Formula & Symmetry & Method & Result \\
\hline
Ag2CuLa2 & Amm2, #38 & DFT-r2SCAN & ε_2 at 0.5 eV excluding the intraband (Drude) term 77; ε_2 at 0.75 eV excluding the intraband (Drude) term 63; ε_2 at 1 eV excluding the intraband (Drude) term 43; ε_2 at 1.25 eV excluding the intraband (Drude) term 35; ε_2 at 1.5 eV excluding the intraband (Drude) term 19; ε_2 at 2 eV excluding the intraband (Drude) term 9.0 \\
KCr3S5 & C2/m & DFT-r2SCAN & modulus of rigidity (G) 37.7 GPa; Young's modulus E 93.0 GPa; lateral contraction ratio ν 0.23; ρ_calc 3.42 g cm⁻³; bulk modulus of elasticity 55.3 GPa; universal anisotropy index A^U 0.50 \\
DyLiO2 & Pnma, #62 & DFT-r2SCAN & B/G 1.99; P-wave velocity V_P 5.66 km s⁻¹; v_t 3.11 km s⁻¹; average sound velocity 3.46 km s⁻¹; θ_Debye 446 K; κ_min 1.2 W m⁻¹ K⁻¹ \\
GaInZn2O5 & Cm, #8 & DFT-r2SCAN & modulus of rigidity (G) 56.2 GPa; Young's modulus E 151 GPa; lateral contraction ratio ν 0.34; ρ_calc 6.20 g cm⁻³; bulk modulus of elasticity 158 GPa; universal anisotropy index A^U 0.11 \\